{"compound": "Ag2Te3Mo3O16", "space_group": "C2", "system": "neutral Ag interstitial (Ag_i), 24-atom cell, from the pure elements", "method": "LAK", "remark": "doubtful: it includes the strain energy of another functional's geometry", "formation energy [eV]": 2.20}
{"compound": "Nb4ZnSnC2", "space_group": "P-6m2", "system": "neutral missing C atom (v_C), 32-atom cell, from the pure elements", "method": "optPBE-vdW", "remark": "doubtful: it includes the strain energy of another functional's geometry", "formation energy [eV]": 2.57}